According to r2SCAN+rVV10, a barium-for-hafnium substitution in 1T-HfS2 has a distance from the Ba atom to its nearest neighbour, S (charge -2) of 2.86 Å and a displacement of the Ba atom from the lattice site (charge -2) of 0.14 Å.